reaction H2* + O* → OH* + H* on Ru(10-15) precovered with 8.9 O per nm², simulation cell of 1.35 nm² in the surface plane / optB88-vdW//rev-vdW-DF2 (remark: not checked against measurements; the layer rearranges into a higher form than its reference, and a lower one may exist; the search may have missed a lower arrangement of the layer) / ΔE of reaction with adsorbates at infinite separation -0.81 eV